Calculated properties

DFT-r2SCAN gives tetragonal MgFe<sub>4</sub>Al<sub>8</sub> (I4/mmm) a total magnetic moment per atom of 0.00 μ_B/atom.
r2SCAN+rVV10 predicts that rhombohedral InSCl (R3m) has a total magnetic moment per atom of 0.00 μ_B/atom.
DFT-r2SCAN gives KNaLa2O4 (I-4m2) a total magnetic moment per atom of 0.00 μ_B/atom.
DFT-PBE gives trigonal NdNbB<sub>2</sub>S (P3m1) (remark: 4f moments left out) a total magnetic moment per atom of 0.00 μ_B/atom.
r2SCANh gives tetragonal Mg<sub>3</sub>ZnS<sub>4</sub> (I-42m) a total magnetic moment per atom of 0.00 μ_B/atom.
r2SCAN+U predicts that monoclinic La<sub>2</sub>NiAlO<sub>6</sub> (C2/m) has a total magnetic moment per atom of 0.10 μ_B/atom.
r2SCAN+D4 gives 3R-MoSe<sub>2</sub> a total magnetic moment per atom of 0.00 μ_B/atom.
r2SCAN+rVV10 gives AlTcI3Cl4 (P63mc) a total magnetic moment per atom of 0.00 μ_B/atom.